tetragonal MoSrO4
functional: DD-r²SCANH
calculated largest energy gap near the Fermi level: 6.641 eV
calculated HOMO-LUMO gap: 6.641 eV

trigonal PtZrHfS6 (P3m1, trigonal)
functional: DD-RSH-CAM
calculated largest energy gap near the Fermi level: 1.284 eV
calculated HOMO-LUMO gap: 1.284 eV

Cd4OF6 (P42/nmc)
functional: HSE12s
calculated largest energy gap near the Fermi level: 4.092 eV
calculated HOMO-LUMO gap: 4.092 eV

monoclinic MnN2Cl2 (C2/m, monoclinic), neutral Cl antisite on the N site (ClN), 35-atom cell
functional: DFT-LDA
remark: not the ground state
calculated largest energy gap near the Fermi level: 1.468 eV
calculated HOMO-LUMO gap: 1.468 eV

orthorhombic ordered Cd0.25Hg0.25Zn0.5Te (Amm2, orthorhombic), neutral Cu interstitial (Cu_i), 32-atom cell
functional: HSE06 hybrid DFT
calculated largest energy gap near the Fermi level: 1.033 eV
calculated HOMO-LUMO gap: 0.000 eV

monoclinic MgLiCsS2 (C2/m, monoclinic)
functional: GW (G0W0@HSE06)
calculated largest energy gap near the Fermi level: 5.011 eV
calculated HOMO-LUMO gap: 5.011 eV

BaSrMnO4 (I4mm)
functional: AM05
calculated largest energy gap near the Fermi level: 0.240 eV
calculated HOMO-LUMO gap: 0.240 eV

rhombohedral Cd5PbSe6 (R3, rhombohedral), neutral Cd vacancy defect (VCd) (site 2 of 3), 24-atom cell
functional: HSE06 hybrid DFT
calculated largest energy gap near the Fermi level: 0.964 eV
calculated HOMO-LUMO gap: 0.964 eV

trigonal NaGeBiTe3 (P3m1, trigonal), neutral Bi self-interstitial (Bi_i), 24-atom cell
functional: SCAN+rVV10
remark: doubtful: the moment doesn't fit the electron count, so bands are partly filled on this k-mesh
calculated largest energy gap near the Fermi level: 0.346 eV
calculated HOMO-LUMO gap: 0.000 eV

monoclinic Al7P4As3 (Cm, monoclinic)
functional: CAM-B3LYP
calculated largest energy gap near the Fermi level: 4.951 eV
calculated HOMO-LUMO gap: 4.951 eV

hexagonal Ta2Ba4O9 (P6_3/m, hexagonal), Hf at the Ba position (HfBa) (site 2 of 3), 1 in 8
functional: HSE06 hybrid DFT
remark: doubtful: the moment doesn't fit the electron count, so bands are partly filled on this k-mesh
calculated largest energy gap near the Fermi level: 4.072 eV
calculated HOMO-LUMO gap: 0.000 eV
total spin moment per cell: 1.5 Bohr magnetons
largest local spin magnetic moment μ_spin: 0.370 Bohr magnetons

orthorhombic VNbO5 (Pnma, orthorhombic), Mn at the vanadium position (Mn_V), 1 in 4
functional: CAM-B3LYP
calculated largest energy gap near the Fermi level: 5.931 eV
calculated HOMO-LUMO gap: 5.931 eV
total spin moment per cell: 2 Bohr magnetons
largest local spin magnetic moment μ_spin: 1.624 Bohr magnetons